crystal & space group & case & functional & remark & result \\
\hline
fcc Cu Σ5(310)[001] STGB (Co on a host site at the boundary) & - & 1 Co atom per 0.20 nm² of GB, loaded normal to the GB at 0 K, lateral dimensions fixed, 40-site bicrystal, minimum width 3.6 Å, GB spacing 12 Å, strain relative to the clean bicrystal length, tension positive & RPBE & not fully relaxed; a rearranged structure's, as it has already given way in part & normal stress (at 16.5% strain) 9.0 GPa; normal stress (at 18% strain) 9.1 GPa \\
the aqueous cleavage of the Si-N bond of Si(NHSiH3)F2-NHSiH3 (a cluster model of silicon nitride) by HF2⁻ with NH4⁺ & - & 3 further explicit waters, etchant at 1 mol/L, its parts already together, an alternative to the lowest path found, associative path & PBE0-D3(BJ)/SMD//B3LYP-D4 & this method missed its lab check; ωB97M-V's Si-N barriers are far below those from measured etch rates & Gibbs energy barrier at 25 °C (largest rise from the reactants or any minimum reached first) 36.8 kJ/mol \\
amorphous mixed oxide of indium, gallium and zinc in the atomic proportions 1:3:6 & - & In atom (bonded to 5 O and 1 H; to 6 O without the defect; 1.94 Å from the defect) at an O vacancy holding one H (charge -1; as H on metal; the missing O was bonded to 3 In and 1 Zn; nearest metals In at 2.1 Å, Zn at 2.3 Å, In at 2.4 Å, In at 2.4 Å and In at 3.1 Å) & LAK on r2SCAN geometries & such values missed their lab check, which had only other elements; a learned potential made the glass; it may ionize in a larger cell; metals trap two of the electrons, and in HSE06 such forms are almost never as stable as charge +1 & quadrupole coupling C_Q of ¹¹⁵In 240 MHz \\
triclinic Ge₄SeS₃ & #2 & W_{Ge}, atomically ordered alloy, substitution at the 2i Wyckoff site, 3 neighbouring S atoms, average site–S distance 2.44 Å & DD-RSH-CAM & - & zero phonon line (hole capture at charge 0) 0.80 eV; relaxation energy (hole capture at charge 0) 0.31 eV; mean phonon energy (hole capture at charge 0) 25 meV; lower bound on the Huang Rhys factor (hole capture at charge 0) 12.3; classical barrier to nonradiative capture (hole capture at charge 0) 0.19 eV; emission peak if radiative (hole capture at charge 0) 0.49 eV \\